Within transition-state theory on rev-vdW-DF2//r2SCAN+rVV10, the reaction La-O-H* + GaMe3 → La-O-GaMe2* + CH4 (next cycle's ligand exchange; following O-H* + LaCp3 → O-La(C5H5)2* + CpH and then O-La(C5H5)2* + H2O → O-La(C5H5)(OH)* + CpH and then O-La(C5H5)(OH)* + H2O → O-La(OH)2* + CpH; the grafted La is bonded to two O and two OH of the surface) on (101)-oriented alpha-cristobalite SiO2 with a silanol number of 4.9 OH/nm2 (all single silanols) (1.63 nm² cell) (remark: r2SCAN+rVV10 missed its lab check on barriers; the starting surface has a lower form) is found to have a log10 k for the surface reaction of the adsorbed reactant (k in s⁻¹, 400 °C) of 4.1.